compound, case, theory, remark, result
elementary step MoF5* → MoF4* + F* on Mo3Si(110) (Si termination) with CH3 pre-adsorbed at 5.9 per nm², A = 1.35 nm², harmonic transition-state theory on r²SCAN+rVV10//rev-vdW-DF2, "the same calculation in rev-vdW-DF2 missed its lab check on clean surfaces' barriers; the layer rearranges into a higher form than its reference, and a lower one may exist; the surface itself rearranges; may be too fast, as any rise to the separated fragments isn't counted; further bonds break past the saddle", log10 of the forward rate constant in s⁻¹ (200 °C) 7.3; log10 of the forward rate constant in s⁻¹ (300 °C) 8.3; log10 of the forward rate constant in s⁻¹ (400 °C) 9.0
the gas-phase insertion TiI4 + SiF2 → Ti(SiF2I)I3, -, r²SCAN-D4//ωB97X-D3(BJ), the same calculation in ωB97M-V missed its lab check on transition metals' reaction enthalpies, reaction enthalpy at 298 K -63.7 kJ/mol